* gas-phase VOCl3···AlH3 adduct formed prior to ligand exchange to VH(O)Cl2 and AlH2Cl, S = 0: r2SCAN-D4//ωB97X-D3(BJ) (remark: not checked against measurements) H(298 K) − ΣH(free reactants, 298 K) -79.7 kJ/mol
* the gas-phase reaction RuCp(allyl)(CO) → Ru(allyl)(CO) + Cp: ωB97M(2)//PBE0-D3(BJ) (remark: not checked against measurements; far from the other functionals) BDE_298 480.4 kJ/mol
* gas-phase dissociation HfCp(OMe) → HfCp + OCH3: B2GP-PLYP-D3(BJ)//ωB97X-D3(BJ) (remark: not checked against measurements; spin-contaminated) BDE at 0 K 5.38 eV
* cyclo[CH2CH2CHCHCH] adsorbed on Si-terminated NbSi2(10-12): RPBE//rev-vdW-DF2 (remark: the same calculation in rev-vdW-DF2 missed its lab check) ΔEf [CH4(g)/H2(g) reference] 5.70 eV
* free-standing wurtzite (P6_3mc) GaN(10-10) slab with 6 cation layers, 2×1 slab, coverage of 1 H2O per 33 Å² on each face: LDA on r2SCAN+rVV10 geometries (remark: the same calculation in r2SCAN+rVV10 missed its lab check) γ_surf (mean of both faces, relative to the crystal and free H2O at 0 K) 0.66 J m⁻², binding energy per adsorbed H2O relative to the pristine film (negative for favorable binding) -2.595 eV
* Mg–Ti pair (neutral atoms, isolated), lowest-lying state found, rV(r)/(Z_1Z_2) in atomic units: scalar-relativistic r2SCAN (remark: not checked against measurements; r2SCAN's free Ti atom has a configuration that isn't the lowest in CCSD(T)) screening function at an interatomic distance of 1.4 Å 0.00510, screening function at an interatomic distance of 1.5 Å 0.00393, screening function at an interatomic distance of 1.6 Å 0.00300, screening function at an interatomic distance of 1.8 Å 0.00174, screening function at an interatomic distance of 2 Å 0.000950, screening function at an interatomic distance of 2.2 Å 0.000364
* gaseous InBr3(OMe2), name: tribromo(dimethyl ether)indium: ωB97X-D3(BJ) length of the shortest bond between central In and ligand Br 2.442 angstrom, maximum In–Br distance (central atom to ligand) 2.453 angstrom, In–O interatomic distance 2.250 angstrom, min ∠Br-In-Br 117 deg, θ_max(Br–In–Br) 120 deg, minimum bond angle θ(Br–In–O) 95 deg
* wurtzite AlN (space group P6_3mc), Pb substituting for Al (Pb_Al), defect charge -1, concentration 1e20 cm⁻³, carrier-phonon scattering not included: r2SCAN + T-matrix and Boltzmann transport (remark: this method missed its lab check on dopants that give free carriers) average phonon-defect scattering rate at 2 THz due to the mass difference only 11 ns⁻¹, average phonon-defect scattering rate at 3 THz due to the mass difference only 250 ns⁻¹, average phonon-defect scattering rate at 4 THz due to the mass difference only 460 ns⁻¹, average phonon-defect scattering rate at 6 THz due to the mass difference only 81 ns⁻¹, average phonon-defect scattering rate at 8 THz due to the mass difference only 56 ns⁻¹, average phonon-defect scattering rate at 12 THz due to the mass difference only 77 ns⁻¹
* unsupported (010) nanosheet comprising 6 cationic layers of m-Hf0.5Zr0.5O2 (P21/c), Hf/Zr alternating plane by plane, after adsorption of 2 NH3 per side per 27 Å² cell: one-shot HSE06 on r2SCAN+rVV10 orbitals and geometries (remark: not checked against measurements; sensitive to the arrangement of H) ionisation energy change ΔIE from the bare film (bulk band-edge reference, two-face average) -3.39 eV
* Ta(CH3C(CH2)(CH3)N) adsorbed on Si-terminated TaSi2(10-12): r2SCAN+rVV10//rev-vdW-DF2 (remark: the same calculation in rev-vdW-DF2 missed its lab check) formation energy w.r.t. Ta(s) + CH4(g) + NH3(g) + H2(g) 2.27 eV
* dissociative electron attachment to gas-phase RuS3 yielding S⁻ and RuS2: B2GP-PLYP-D3(BJ)//ωB97X-D3(BJ) (remark: not checked against measurements; the double hybrid and the other functionals disagree; a ground state's spin is unsure) thermodynamic threshold (T = 0 K) 2.75 eV
* the gas-phase dissociative ionization e⁻ + ReO3F → ReO2F⁺ + O + 2 e⁻: B2GP-PLYP-D3(BJ)//ωB97X-D3(BJ) (remark: not checked against measurements) thermodynamic threshold (T = 0 K) 16.31 eV